Computed values

Formula	Symmetry	Functional	Calculated Eg^dir [eV]
LaHO	Pnma	DFT-HSE06	5.28
brannerite-type magnesium metavanadate	C2/m	DFT-r2SCAN	3.01
Cs₂PtH₄	P4₂/mnm	DFT-HSE06	4.51
Y₂GeI₂	R3m	DFT-HSE06	0.84